DFT results

Compound; Symmetry; System; Method; Remark; Result
potassium lithium zirconium telluride (K2Li2ZrTe4); C2; -; DD-RSH-CAM; -; "calculated largest gap near EF 2.962 eV; calculated HOMO-LUMO energy gap ΔEHL 2.962 eV"
ZrTaSi; -; (001) film, about 7 Å thick (on the ordered crystal's own axes), with Ti for the outermost Zr; DFT-LDA; -; WF 4.2 eV
As5P; Aem2; -; PET-MAD-S 1.6+D3(BJ) (machine-learned potential); "doubtful: it relaxed to a cell whose proportions differ from the given one's by over 8%; without LO-TO splitting"; highest Γ-point phonon frequency 338 cm⁻¹
YbH2O2Cl; P21/m; (010) surface, 3.5 Å film; SOGGA; doubtful: it includes the strain energy of another functional's geometry; specific surface energy 0.4 J/m^2
calcium chromium hafnium oxide (CaCr2HfO6); R3; -; HSE06 hybrid DFT; -; "calculated largest gap near EF 4.489 eV; calculated HOMO-LUMO energy gap ΔEHL 4.489 eV; maximum spin magnetic moment on a single atom 2.579 μ_B"
Ba-Au-Ag compound Ba3Au3Ag2; Cmcm; (110) face, 8.8 Å film; r2SCAN meta-GGA; -; WF 2.4 eV
SnSi3CGe3; Pmm2; -; r2SCAN meta-GGA; -; "lattice parameter along the a axis 3.760 Å; b-axis lattice constant 7.711 Å; unit-cell edge length c 5.348 Å"
GdPd2O4; I41/a; neutral Gd vacancy, 28-atom cell; DFT (PBEsol); -; "average outward relaxation of the first-neighbor shell around the defect 0.175 Å; largest displacement of a host atom 0.217 Å"
Mg2Zn8Se2TeS7; Pm; -; r2SCAN meta-GGA; -; "hole effective mass (harmonic mean over directions) 0.404 m_0; ΔE_mix vs. R3m MgZn4SeTe4 and R3m MgZn4SeS4 10.57 meV per atom"
TaWS3Te; Cm; -; rVV10; -; "density of states within about 0.2 eV of the Fermi energy 0.556 states/eV per atom; Voigt–Reuss–Hill shear modulus 26.36 GPa; isotropic Young's modulus in the Voigt–Reuss–Hill (VRH) scheme 66.46 GPa; Poisson's ratio νH in the Hill approximation 0.261"
Sc-Pd-Ga compound ScPdGa; Pnma; (001) face, 7.5 Å film; r²SCAN+SOC; -; density of states within about 0.2 eV of the Fermi energy 0.717 states/eV per atom
hafnium vanadium hydride (HfV2H4); I41/a; -; r2SCAN meta-GGA; -; density of states within about 0.4 eV of the Fermi energy 0.449 states/eV per atom
LaPbO2Cl; P21/m; (010) face, 8.2 Å film; HSE12; -; electron affinity χ 1.5 eV
tantalum niobium molybdenum sulfide (TaNb2MoS8); Cm; Ta_Nb^{0} (site 2 of 2), 24-atom cell; vdW-DF2; -; density of states within about 0.4 eV of the Fermi energy 0.588 states/eV per atom
Ti-W compound TiW2; I4/mmm; -; r2SCAN meta-GGA; -; "density of states within about 0.2 eV of the Fermi energy 0.953 states/eV per atom; mean Fermi velocity ⟨vF⟩ 4.366 10⁵ m/s"
Hf2Si; P-62m; (10-10) surface, 12.5 Å film; HSE06 hybrid DFT; -; density of states within about 0.2 eV of the Fermi energy 0.476 states/eV per atom
BaCaWO3F4; Cc; -; PET-OMAD-S (machine-learned potential); -; θD from the mean sound velocity 272.8 K
Mg-Pd-Ga compound MgPdGa; P-6m2; V_Pd^{0}, 36-atom cell; HSE06 hybrid DFT; -; density of states within about 0.4 eV of the Fermi energy 0.287 states/eV per atom
barium copper silicide (BaCuSi); P4/nmm; V_Si^{0}, 24-atom cell; HSEsol; -; density of states within about 0.4 eV of the Fermi energy 0.442 states/eV per atom
HfWPd2Si2; Pmn21; -; DFT (PBEsol); doubtful: the cell and its end members may not have kept one structure; ΔE_mix vs. Pnma WPdSi and Pnma HfPdSi -8.696 meV per atom
Sr-Cu-Sn compound Sr3Cu2Sn7; P2/m; V_Sn^{0} (site 3 of 4), 24-atom cell, from the pure elements; r²SCAN+D3(BJ)-ATM+SOC; doubtful: it includes the strain energy of another functional's geometry; defect formation enthalpy ΔHf 0.9 eV
cadmium mercury sulfide (CdHgS2); Pmc21; -; DFT (PBEsol); -; cell volume per atom 25 Å^3/atom
calcium tin sulfide (CaSn2S4); Ama2; -; DFT (PBEsol); -; ΔEf -0.9 eV/atom
ZrSn3S6Se2; P3m1; As_Se (next to 3 Zr), 1 in 6; r²SCAN+D3(BJ); -; "lattice parameter along the a axis 3.698 Å; unit-cell edge length c 23.84 Å; mean distance between the dopant and its 3 nearest neighbours 2.671 Å; atomic volume change ΔΩ/Ω0 -1.095 %"